We ran r²SCAN on orthorhombic Ag2 Au8 Ta1 in No. 71 and found that its PDOS(E$_F$) of tantalum 5d orbitals per eV per atom of Ta is 1.53, its PDOS(E$_F$) of silver 4d orbitals per eV per atom of Ag is 0.043 and its PDOS(E$_F$) of gold 5d orbitals per eV per atom of Au is 0.10.

We ran r2SCAN+rVV10 on triclinic Cl2 F5 Ru1 in No. 2 and found that its PDOS(E$_F$) of ruthenium 4d orbitals per eV per atom of Ru is 0.67, its PDOS(E$_F$) of chlorine 3p orbitals per eV per atom of Cl is 0.74 and its PDOS(E$_F$) of fluorine 2p orbitals per eV per atom of F is 0.066.

We ran r²SCAN on orthorhombic Cu1 Sc2 Sn6 in No. 65 and found that its PDOS(E$_F$) of scandium 3d orbitals per eV per atom of Sc is 0.50, its PDOS(E$_F$) of copper 3d orbitals per eV per atom of Cu is 0.057, its PDOS(E$_F$) of tin 5s orbitals per eV per atom of Sn is 0.048 and its PDOS(E$_F$) of tin 5p orbitals per eV per atom of Sn is 0.23.

We ran r²SCAN on Mg4Pd2Ag in R-3m and found that its PDOS(E$_F$) of palladium 4d orbitals per eV per atom of Pd is 0.11 and its PDOS(E$_F$) of silver 4d orbitals per eV per atom of Ag is 0.028.